Calculated properties

We ran a mean-field microkinetic model on rev-vdW-DF2 (worse than guessing on published processes) on thermal atomic layer deposition of Ir on Ir(111) using Ir(CH<sub>2</sub>CHCH<sub>2</sub>)(CO)<sub>3</sub>, O<sub>2</sub> and CH<sub>3</sub>OH, pulsed in that order (doses: 10 Pa for 2 s then 100 Pa for 10 s then 100 Pa for 10 s, with 5 s purges) (remark: this model missed its lab check; the model has no sink for the precursor's carbon, so any that stays limits growth; by-products leave only because the model's crowding weakens their binding; unlimited, CVD-like growth from an endless supply of gas, with solid C favoured; the outcome rests on a by-product's vapour pressure, which is very unsure) and found that its net growth per cycle (GPC) of Ir at 400 °C is 1300 atoms/nm².